Rb2Tl4O7 (P-31m)
functional: r2SCAN shifted to the HSE06 gap
refractive index at 589 nm (across c): 2.52
refractive index at 589 nm (along c): 2.34

C12H12CrO6 (R3)
functional: r2SCAN+rVV10 shifted to the HSE06 gap
refractive index at 589 nm (across c): 1.87
refractive index at 589 nm (along c): 1.92

Ag2Sc2SnS6 (C2/m)
functional: r2SCAN shifted to the HSE06 gap
refractive index at 589 nm (along c): 2.85
refractive index at 589 nm (perpendicular to the bc plane): 3.14
refractive index at 589 nm (along b): 3.19

Y4Ti3O12 (P-1)
functional: r2SCAN shifted to the HSE06 gap
refractive index at 589 nm (at 46° from b): 2.03
refractive index at 589 nm (at 17° from a): 2.12
refractive index at 589 nm (at 33° from c): 2.13

ordered Zr0.5Ti0.5S2 (P2/m)
functional: r2SCAN+rVV10 shifted to the HSE06 gap
refractive index at 589 nm (along c): 3.64
refractive index at 589 nm (along b): 4.26
refractive index at 589 nm (along a): 4.28

RbLiZnTe2 (I-4m2)
functional: r2SCAN+rVV10 shifted to the HSE06 gap
refractive index at 589 nm (across c): 2.60
refractive index at 589 nm (along c): 2.56

AgAuSe4 (P2/c)
functional: r2SCAN shifted to the HSE06 gap
refractive index at 589 nm (nearly perpendicular to the bc plane): 3.01
refractive index at 589 nm (along b): 3.43
refractive index at 589 nm (at 7° from c): 4.30

KC2O2N5 (P-1)
functional: r2SCAN shifted to the HSE06 gap
refractive index at 589 nm (at 31° from a): 1.56
refractive index at 589 nm (at 40° from c): 1.96
refractive index at 589 nm (at 52° from b): 2.01

Ca2ScUS6 (P21/c)
functional: r2SCAN shifted to the HSE06 gap
refractive index at 589 nm (along a): 2.64
refractive index at 589 nm (along b): 2.68
refractive index at 589 nm (perpendicular to the ab plane): 2.70

CsSnSbF6 (P3)
functional: r2SCAN shifted to the HSE06 gap
refractive index at 589 nm (across c): 1.67
refractive index at 589 nm (along c): 1.59

Gd2Cu2O2TeS (P4mm)
functional: r2SCAN shifted to the HSE06 gap
refractive index at 589 nm (across c): 3.04
refractive index at 589 nm (along c): 2.89

C10H7Br2NO3S (P-1)
functional: r2SCAN+rVV10 shifted to the HSE06 gap
refractive index at 589 nm (at 46° from a): 1.58
refractive index at 589 nm (at 31° from c): 2.02
refractive index at 589 nm (at 45° from b): 2.07

SrIF (P4/nmm)
functional: r2SCAN+rVV10 shifted to the HSE06 gap
refractive index at 589 nm (across c): 1.93
refractive index at 589 nm (along c): 1.87

Cr2TcAsO6 (P1)
functional: r2SCAN+U shifted to the HSE06 gap
refractive index at 589 nm (at 30° from c): 2.71
refractive index at 589 nm (at 18° from b): 3.07
refractive index at 589 nm (at 52° from a): 3.23

Ba2CuGaS4 (P21/m)
functional: r2SCAN shifted to the HSE06 gap
refractive index at 589 nm (along b): 2.48
refractive index at 589 nm (perpendicular to the bc plane): 2.51
refractive index at 589 nm (along c): 2.56

PaBrCl4 (Pnnm)
functional: r2SCAN+rVV10 shifted to the HSE06 gap
refractive index at 589 nm (along a): 1.87
refractive index at 589 nm (along b): 1.87
refractive index at 589 nm (along c): 1.84